According to r²SCAN+U, FeAl(BO₃)₂ [R32] has a formation energy per atom of -2.61 eV atom⁻¹.
According to r²SCAN+rVV10, CdGeS [Pmn2₁] has a formation energy per atom of -0.45 eV atom⁻¹.
According to r2SCAN, TiMoRe₂ [I4/mmm] has a formation energy per atom of -0.34 eV atom⁻¹.
According to r2SCAN, Ge₂SbO₆ [P4₂/mnm] has a formation energy per atom of -1.52 eV atom⁻¹.